Computed values

Pt3Rh3Mo2 (Pm) / r2SCAN meta-GGA / states at the Fermi level 1.19 per eV per atom
C15H15N3S (P-1) / r2SCAN+SOC / valence spin splitting 0.00 meV / valence spin splitting coefficient α 0.00 eV Å / conduction spin splitting 0.00 meV / conduction spin splitting coefficient α 0.00 eV Å
UMnRbS3 (Cmcm) / r2SCAN+rVV10 / states at the Fermi level 0.21 per eV per atom
IrNiO4 (Cmmm) / r2SCAN+U / elastic constant (C11) 429 GPa / elastic constant (C12) 49.8 GPa / elastic constant (C13) 111 GPa / elastic constant (C22) 294 GPa / elastic constant (C23) 142 GPa / elastic constant (C33) 442 GPa
Fe3CaSi2 (P6/mmm) / r2SCAN meta-GGA / width of hyperbolic range 0.00 eV / mean interband ε2 from 800 to 2500 nm 40
Ag5IrCa6 (Cmmm) / r2SCAN meta-GGA / width of hyperbolic range 0.00 eV / mean interband ε2 from 800 to 2500 nm 21
CrW2V3 (Cmmm) / r2SCAN meta-GGA / sizes of spin moments (with spin-orbit coupling, Cr) 1.77 μB
Fe2Ca2Si2N (C2/m) / r2SCAN meta-GGA / largest spin moment within a sphere 2.05 μB